When aluminum incorporated on the copper sublattice (site 1 of 5) in MgCu5S6 (No. 8) (doped with 20% aluminum) is calculated with PBEsol+D3(BJ), the DOS within ~0.4 eV of EF is 0.612 states/eV per atom. We ran PET-OMat-S+D3(BJ) (machine-learned potential) on an atomically thin sheet of Sn3S2Se4 (No. 8) (2-layer stack) and found that its cleavage energy is 0.37 J/m^2. When the (100) surface of Sc2Ni2Sn (P4/mbm) (10.7 Å film) is calculated with SevenNet-l3i5 (machine-learned potential), the surface energy per unit area is 1.24 J/m^2. We ran DFT (LDA) on a neutral Ge vacancy (site 2 of 2) in HfZrGe2O8 (I-4) (24-atom cell, from the pure elements) (remark: doubtful: it includes the strain energy of another functional's geometry) and found that its E_form is 11.78 eV. We ran MEAM (force field) on CoNi6 (100) (No. 12) (t_film = 9.9 Å) and found that its surface energy per unit area is 1.89 J/m^2. When ZrNb3Si2C6 (No. 156) is calculated with rSCAN, the DOS within ~0.4 eV of EF is 0.259 states/eV per atom. We ran HSE06@PBE on an atomically thin sheet of In3GaSe4 (No. 8) (2-layer stack) and found that its calculated smallest valence-to-conduction band gap at the same k-point is 1.694 eV. When aluminum incorporated on the germanium sublattice (site 5 of 5) in GeC (No. 8) (1/15 substitution) is calculated with SevenNet-l3i5 (machine-learned potential), the energy of substitution is -0.47 eV. We ran DFT (PBEsol) on the (10-11) surface of C (R-3) (10.3 Å film, hydrogen-capped) and found that its conduction band minimum below the vacuum level is 0.98 eV. We ran DFT (PBE) on neutral interstitial carbon in Mo6PtAl (No. 200) (32-atom cell, chemical potentials of the pure elements) and found that its E_form is 2.18 eV. When GaAlAs2 (11-20) (No. 156) (t_film = 6.1 Å) is calculated with HSE06@PBE, the calculated smallest valence-to-conduction band gap at the same k-point is 1.633 eV. When Al5As4Sb (No. 160) is calculated with PET-OMAD-S (machine-learned potential), the stiffness matrix element C44 is 29.78 GPa, the Poisson's ratio from the Hill-averaged bulk and shear moduli is 0.274, the empirical Vickers hardness estimate is 4.983 GPa, the polycrystalline longitudinal elastic wave velocity vl is 5.254 km/s, the vt (polycrystal) is 2.931 km/s and the Debye temperature ΘD from the average sound velocity is 336.6 K. We ran PW91 on Co2NiSi6 (No. 71) and found that its calculated band gap is 0.00 eV. When antimony incorporated on the ruthenium sublattice in rutile RuO2 (1/8 substitution) is calculated with DFT (r2SCAN), the DOS within ~0.4 eV of EF is 0.543 states/eV per atom. When an atomically thin sheet of Ga6Te3Se2S is calculated with PET-OMAD-S (machine-learned potential) (remark: doubtful: the cell and its end members may not have kept one structure), the alloy formation energy referenced to the corresponding Ga2TeSe and Ga2TeS sheets is -1.842 meV/atom. We ran r2SCAN+rVV10 on a (001) film of MnP (about 9 Å thick) (remark: doubtful: a missing or small moment may come from starting with too little spin, or none) and found that its DOS within ~0.2 eV of EF is 1.154 states/eV per atom.